We ran DFT (r2SCAN) on the recoil ejection of HfBr from the surface of hydroxylated monoclinic HfO2(-111), with 2.3 terminal OH and 2.3 bridging OH per nm², then modified (OH replaced by Br: 3.1 per nm²) (kick along the outward normal to the group HfBr as a whole with ligands that it shared with its neighbours, which has 5 Hf-O, 1 Hf-Br and 1 Br-Hf bonds to the surface and whose Hf lies 2.05 Å below the highest atom, 1.31 nm² cell at 0 K) and found that its average Hf-O bond length to the surface before the kick is 2.11 Å, its r(Hf–Br) of the bond to the substrate prior to the kick is 3.17 Å, its r(Br–Hf) of the bond to the substrate prior to the kick is 2.82 Å, its Hf-Br bond length within the group before the kick is 2.67 Å, its net Bader (AIM) charge on the group in the pre-recoil state is 1.95 e and its Bader partial charge on the recoil hafnium atom before it is kicked is 2.58 e.